Compound, Space group, experimental value, Theory, Remark, Formation energy [eV per atom]
monoclinic sodium hydroxide, P2_1/m, "NaOH (rhombic, Cmcm): formation enthalpy -425 kJ/mol (298 K)", DFT-LDA, doubtful: it includes the strain energy of another functional's geometry, -1.5
Mg2CdZnO4, Pm, -, SevenNet-l3i5 (machine-learned potential), -, -1.9
In2Ga6P6AsSb, Cm, -, PBE+D3, doubtful: it includes the strain energy of another functional's geometry, -0.3
Ba3MgZn2B3O9F3, R3, -, DFT (PBE), -, -2.7
Zn2Cd2S3Se, Cm, -, optB88-vdW, -, -0.8
In4AlGaN6, Cm, -, PET-OMat-S (machine-learned potential), -, -0.3
wurtzite zinc sulphide, P6_3mc, ZnS (phase not stated): formation enthalpy -205.6 kJ/mol (298 K), PBEsol+D3(BJ), doubtful: it includes the strain energy of another functional's geometry, -0.9
Ta2Nb3WC6, C2/m, -, DFT (PBEsol), -, -0.5
AgSbSeTe, P3m1, -, MACE-MPA-0 (machine-learned potential), -, -0.1
HfZr3Pt4Ge4, P-43m, -, r2SCAN meta-GGA, doubtful: it includes the strain energy of another functional's geometry, -1.1
ScNbC2, R-3m, -, r2SCAN meta-GGA, -, -0.8
Cu2CdSnTe2S2, Fmm2, -, PET-OMAD-S (machine-learned potential), -, -0.3
Ag2HgSiTe4, I-42m, -, PET-OMAD-S (machine-learned potential), -, 0.0
Pt2In3Al, Cmmm, -, DFT-LDA, doubtful: it includes the strain energy of another functional's geometry, -0.5
Ta4NbVC4, C2/m, -, revTPSS, doubtful: it includes the strain energy of another functional's geometry, -0.7
NaFeAs, P4/nmm, -, DFT (PBEsol), doubtful: it includes the strain energy of another functional's geometry, -0.2